Computed values

| compound | symmetry | system | functional | electron affinity [eV] |
|---|---|---|---|---|
| potassium palladium chloride K2PdCl4 | #123 | (111) slab, terminated by Cl over K2PdCl2, from the bulk band edges | DFT-HSE06 | 4.14 |